DFT results

Br6 Li1 Pu1 (C2/m); HSE; calculated Eg (direct) 1.38 eV
F8 La1 Na2 Y1 (I-4m2); HSE; calculated Eg (direct) 9.12 eV; calculated Eg (with SOC) 9.09 eV
LiCrP2S7 (C2); HSE; calculated Eg (direct) 3.04 eV
Mo1 Se2 Te6 W3 (P3m1); HSE; calculated Eg (direct) 0.60 eV; calculated Eg (with SOC) 0.31 eV; calculated direct band gap with SOC 0.31 eV